PBE gives CuAu-type In₀.₅Ga₀.₅P a mean atomic volume of 24 Å³/atom.
MACE-MPA-0+D3(BJ) (machine-learned potential) gives NaLiTaNbS6 in R3 (remark: without LO-TO splitting) a highest phonon wavenumber at q = 0 (without LO–TO splitting) of 448 cm⁻¹.
optB88-vdW predicts that monoclinic CoMn₃Te₄ in C2/m, No. 12 has a net magnetic moment μ of 0.3 μB/atom.
PET-MAD-S 1.6 (machine-learned potential) gives tetragonal SbGa₂AlN₄ in P-42m, No. 111 a mean atomic volume of 13 Å³/atom.
PBEsol predicts that rhombohedral Ga₄PbSi in R3m, No. 160 (+1% axial strain in the [0001] direction) has an average transverse strain of -0.359 %.
MACE-MPA-0 (machine-learned potential) predicts that tetragonal BaPbZr₂O₆ in P4/mmm, No. 123 has a formation energy from the elements of -3.0 eV atom⁻¹.
PBE gives hexagonal MoCoGe in P-62m, No. 189 (same cell size and shape as TiCoGe) a density of states within about 0.2 eV of the Fermi energy of 0.891 states/eV per atom, a spin polarisation of the electronic states near the Fermi level of -15.61 % and a highest spin magnetic moment among all atomic sites of 0.914 μB.
r²SCAN predicts that tetragonal YPt₂InSb in P4/nmm, No. 129 has a theoretical band gap of 0.0 eV.